First-principles data

Q: What does HSE06 give for the (Va(Al)–Si(Al)) defect complex in wurtzite aluminum nitride (charge +1, spin 3/2, about C1 symmetry) (remark: the ground state is unsure)?
A: The spin population summed over all Al atoms is 0.02 electrons, the spin population summed over all N atoms is 2.98 electrons and the spin population summed over all Si atoms is 0.00 electrons.

Q: What does G0W0@ωB97X-D3(BJ)//ωB97X-D3(BJ) give for gaseous In(dmp) (name: (3-dimethylaminopropyl)indium) (remark: not checked against measurements)?
A: The IE of occupied level 20, numbered from the top with degenerate levels merged is 29.1 eV.

Task: estimate the LC-ωPBE-D3(BJ)/SMD//B3LYP-D4 with no outer waters result for the aqueous conversion of [Cr(NH3)(H2O)5]²⁺ (octahedral, quintet) to [Cr(NH3)(H2O)4]²⁺ (square pyramidal, quintet) (balanced by liquid water) (remark: not checked against measurements).
Answer: ΔG°(25 °C) -2.3 kJ mol⁻¹

Q: What does r2SCAN + harmonic transition-state theory give for diffusion of interstitial fluorine in TiC (titanium carbide) (#225) (at rest F takes a site of C and pushes that atom out, under 1 bar each of HF and H2, as if the solution stayed dilute and no compound formed) (remark: not checked against measurements; one saddle of the network is mostly a move of host atoms, with an assumed prefactor; a lower path may have been missed)?
A: The base-10 logarithm of the permeability in atoms per meter per second at 100 °C is -69.8, the base-10 logarithm of the permeability in atoms per meter per second at 400 °C is -30.1 and the base-10 logarithm of the permeability in atoms per meter per second at 800 °C is -11.6.